Compound  Symmetry  measured  Theory  Computed band gap [eV]
Si2GeO6  C222  -  mBJ  7.39
Ga4InP3As2  R3m  -  DFT-r2SCAN  1.20
AlInN2  P3m1  Al0.5In0.5N (alloy, wurtzite, P63mc): optical gap 2.56 eV (film, sputtered on sapphire, degenerate n-type 10^20-10^21 cm-3, Burstein-Moss shifted)  DFT-HSE06  1.24
KTlAl2F8  Cmmm  -  DFT-PBEsol  4.98